DFT results

- Sr3ScInSb4 (Pnnm): HSE06 cell volume per atom 33 Å³ per atom
- Ni2MnGeO6 (R3): r2SCAN+U formation energy per atom -1.7 eV atom⁻¹